First-principles data

MEAM (force field) gives B2 NiMn (space group Pm-3m) (+3% uniaxial strain along [001]) (remark: without LO-TO splitting) a highest zone-center phonon of 329 cm-1.
SevenNet-0 (machine-learned potential) gives the gold copper aluminum selenide AuCuAl2Se4 (space group #82) (+2.25% shear strain between [100] and [001]) (remark: without LO-TO splitting) a highest zone-center phonon of 334 cm-1.
r²SCAN predicts that the Hf-Ni-Rh-In compound HfNiRhIn (space group #216) (remark: without LO-TO splitting) has a highest zone-center phonon of 180 cm-1.
r²SCAN predicts that the zinc nickel antimonide ZnNi2Sb (space group #225) (remark: without LO-TO splitting) has a highest zone-center phonon of 178 cm-1.
PET-OMAD-S (machine-learned potential) gives the Ba-Ir-Cu compound Ba2IrCu (space group #160) (+1.5% biaxial strain in the (0001) plane) (remark: without LO-TO splitting) a highest zone-center phonon of 175 cm-1.
PBEsol predicts that In3AlSe6 (space group R3) (-1.5% biaxial strain in the (0001) plane) (remark: without LO-TO splitting) has a highest zone-center phonon of 276 cm-1.
r²SCAN gives ordered Ti0.5Hf0.5O2 (space group #88) (remark: without LO-TO splitting) a highest zone-center phonon of 786 cm-1.
PBEsol predicts that Li2 Na1 Rh3 Sn3 Zr3 (space group #44) (at 6 GPa) (remark: without LO-TO splitting) has a highest zone-center phonon of 416 cm-1.